According to r²SCAN, the (11-20) surface of CrNbCN [R3m, #160] (6.1 Å thick layer) has a calculated energy band gap of 0.00 eV.
According to vdW-DF3-opt2, Mg substituting for Hf in Hf2Ge [I4/mcm] (1 in 16) has an electronic DOS in a window of about ±0.4 eV centered on the Fermi energy of 0.564 states/eV per atom.
At the PBEsol level, La₃Ir₃Ga₂ [P2₁/m, #11] shows an electronic DOS in a window of about ±0.4 eV centered on the Fermi energy of 0.654 states/eV per atom.
According to r²SCAN, the (110) surface of Zr2N [I41/amd] (7.9 Å film) has an E_surf of 2.41 J m-2.